First-principles data

Be₇Si₇B₂As₁₆ in P4̄ / HSE / heat of formation: -0.23 eV per atom
Ac₈Pd₉Se₁₂ in I4̄2d / HSE / computed lowest direct bandgap: 1.34 eV